Simulation summary

compound & system & functional & remark & result \\
\hline
the reaction chd* → cyclo[CH2CHCHCHCHCH]* + H* on Ir(111) precovered with 2.9 PF3 per nm² & 1.03 nm² cell, chd: 1,3-cyclohexadiene & harmonic transition-state theory on r²SCAN+rVV10//rev-vdW-DF2 & the same calculation in rev-vdW-DF2 missed its lab check on clean surfaces' barriers; any barrier to entering the layer is left out; may be too fast, as any rise to the separated fragments isn't counted & log10 of the probability of reaction per impinging gas molecule at 300 °C, provided the layer does not block it 0.0 \\
the reaction SiHCl3* → SiHCl2* + Cl* on Si-terminated NbSi2(10-12) precovered with 16.9 Nb per nm² & 1.53 nm² cell & harmonic transition-state theory on r²SCAN+rVV10//rev-vdW-DF2 & the same calculation in rev-vdW-DF2 missed its lab check on clean surfaces' barriers; the surface itself rearranges; counts from the reactant's rearranged layer; the layer is metastable; the path may rise further; only an estimate, as no saddle converged; may be too fast, as any rise to the separated fragments isn't counted; a reactant or product has no intact minimum & log10 γ at 300 °C, γ = reaction probability per gas-surface collision 0.0 \\
HCOOH* → COOH* + H* on Ru(10-15) at a p-cymene precoverage of 0.6 nm⁻² & 1.69 nm² cell, cymene: p-cymene & harmonic transition-state theory on RPBE//rev-vdW-DF2 & the search may have missed a lower arrangement of the layer; any barrier to entering the layer is left out & log10 of the probability of reaction per impinging gas molecule at 300 °C, provided the layer does not block it -2.3 \\
reaction Co(acac)2* → Co(CH3C(O)CHC(CH2)O)(acac)* + H* on Co/Si-terminated CoSi(100) precovered with 1.9 acac per nm² & 1.56 nm² cell, acac: acetylacetonate & harmonic transition-state theory on optB88-vdW//rev-vdW-DF2 & the same calculation in rev-vdW-DF2 missed its lab check on clean surfaces' barriers; any barrier to entering the layer is left out; may be too fast, as any rise to the separated fragments isn't counted & log10 of the probability of reaction per impinging gas molecule at 300 °C, provided the layer does not block it -5.5 \\
the reaction HCOOH* → COOH* + H* on Mo(321) precovered with 1.8 acac per nm² & 1.67 nm² cell, acac: acetylacetonate & harmonic transition-state theory on RPBE//rev-vdW-DF2 & the layer has a lower arrangement that the search missed; any barrier to entering the layer is left out & log10 of the probability of reaction per impinging gas molecule at 300 °C, provided the layer does not block it -0.1 \\
elementary step AlCl3* → AlCl2* + Cl* on RhAl(110) (Al/Rh termination, Rh precoverage 15.8 nm⁻²) & surface cell area 1.01 nm² & harmonic transition-state theory on rev-vdW-DF2 & this method missed its lab check on clean surfaces' barriers; may be too fast, as any rise to the separated fragments isn't counted & log10 γ at 300 °C, γ = reaction probability per gas-surface collision 0.0 \\
splitting of surface-bound SiCl$_4$ into adsorbed SiCl$_3$ and one chlorine adatom on the silicon-terminated (110) face of Mo$_3$Si precovered with 8.9 oxygen atoms per square nanometer & surface cell area 1.35 nm² & harmonic transition-state theory on RPBE//rev-vdW-DF2 & the layer has a lower arrangement that the search missed; the layer rearranges into a higher form than its reference, and a lower one may exist & log10 of the probability of reaction per impinging gas molecule at 300 °C, provided the layer does not block it -20.8 \\
dissociation of adsorbed RhF$_6$ into adsorbed RhF$_5$ and adsorbed F on the Si-terminated (011) surface of MnP-type RhSi (b < a < c setting) precovered with 7.6 Cl per nm² & surface cell area 1.58 nm² & harmonic transition-state theory on r²SCAN+rVV10//rev-vdW-DF2 & the same calculation in rev-vdW-DF2 missed its lab check on clean surfaces' barriers; the layer rearranges into a higher form than its reference, and a lower one may exist; any barrier to entering the layer is left out; may be too fast, as any rise to the separated fragments isn't counted & log10 of the probability of reaction per impinging gas molecule at 300 °C, provided the layer does not block it 0.0 \\
the reaction C2H2* → CHC* + H* on Ru/Si-terminated CsCl-type RuSi(110) precovered with 14.4 Si per nm² & 0.97 nm² cell & harmonic transition-state theory on rev-vdW-DF2 & this method missed its lab check on clean surfaces' barriers; the barrier may be too high, as the path starts above the reactants' lowest state; the surface itself rearranges; the barrier may be too low, as DFT didn't follow the whole path & log10 γ at 300 °C, γ = reaction probability per gas-surface collision 0.0 \\
SiHCl$_3$* → SiCl$_3$* + H* on tetragonal MoSi$_2$(112), Si-terminated, 8.1 CO nm⁻² precoverage & surface cell area 1.24 nm² & harmonic transition-state theory on rev-vdW-DF2 & this method missed its lab check on clean surfaces' barriers; the layer has a lower arrangement that the search missed; the surface itself rearranges; counts from the reactant's rearranged layer; the top may be too high, as its layer is in a higher form than the reactant's; may include a further rebuilding of the surface; any barrier to entering the layer is left out; only an estimate, as no saddle converged; may be too fast, as any rise to the separated fragments isn't counted & log10 of the probability of reaction per impinging gas molecule at 300 °C, provided the layer does not block it -6.4 \\
CH$_3$CH(CH$_3$)OH* → CH$_3$CH(CH$_2$)OH* + H* on Rh(111) precovered with 6.0 Cl/nm² & surface cell area 1.01 nm² & harmonic transition-state theory on RPBE//rev-vdW-DF2 & any barrier to entering the layer is left out; may be too fast, as any rise to the separated fragments isn't counted & log10 of the probability of reaction per impinging gas molecule at 300 °C, provided the layer does not block it -16.3 \\
the reaction SiH3Cl* → SiH3* + Cl* on Si-terminated NiSi2(111) precovered with 5.2 CH2CHCH2 per nm² & 1.15 nm² cell & harmonic transition-state theory on rev-vdW-DF2 & this method missed its lab check on clean surfaces' barriers; the layer has a lower arrangement that the search missed; the surface itself rearranges; the layer rearranges into a higher form than its reference, and a lower one may exist; the search may have missed a lower arrangement of the layer; only an estimate, as no saddle converged & log10 of the probability of reaction per impinging gas molecule at 300 °C, provided the layer does not block it -21.0 \\